Calculated properties

Crystal  Space group  System  Functional  Result
platinum germanide Pt2Ge  I4/mmm  -  RPA on RPBE's orbitals, for r²SCAN's lowest face  surface energy by the RPA 1.44 J/m²
YInO3  P63cm  (11-20) surface  band alignment in G0W0 (on r²SCAN's bands)  ionisation energy by G0W0 at the most stable face 7.20 eV
Ba3In2(AsO4)4  P21/c  -  HSE06 hybrid DFT  calculated least direct gap 5.01 eV; calculated band gap with spin-orbit coupling 5.01 eV; density 5.23 g/cm³; energy above competing phases -21 meV/atom
FeAl3Si2  Pbcn  (100) surface, no spin  GGA-PBEsol  work function 4.60 eV
cobalt tin silicide Co16SnSi15  Fm-3m  -  r2SCAN meta-GGA  magnetic moment 0.45 μB per atom
lanthanum scandium oxide La3ScO6  R-3  -  r2SCAN meta-GGA  shear modulus 45 GPa; Young's modulus 122 GPa
TiFe14Al  Cmmm  -  r2SCAN meta-GGA  bulk modulus 160 GPa
CdZn3Ge4N8  P1  -  HSE06 hybrid DFT  calculated least direct gap 2.99 eV
Li2SiS3  Cmc21  -  r2SCAN meta-GGA  depth of the self-trapped hole's level 1.12 eV; hole self-trapping energy 0.27 eV
mercury cadmium selenide Hg4CdSe5  I-4m2  -  HSE06 hybrid DFT  calculated least direct gap 0.12 eV; calculated band gap with spin-orbit coupling 0.00 eV
Ag8Sn3VTe4S8  Fmm2  -  r²SCAN+rVV10  formation energy -0.27 eV per atom
Hg2TeI3  P21/c  -  r²SCAN+D4  volume 37.8 Å³ per atom